Within rVV10, TlCl2Br [Cm] is found to have a volume of 30.1 A^3/atom.

Within r²SCAN, K2BeGeTe4 [I-4] (+2% biaxial strain in the (001) plane) is found to have a lattice parameter a of 7.910 Å, a lattice parameter c of 8.779 Å, a density of 4.053 g/cm^3, a mean NN distance of 2.771 Å, a minimum first-shell coordination distance d_min of Te of 2.469 Å and a first-shell Te bond distance (max.) of 2.631 Å.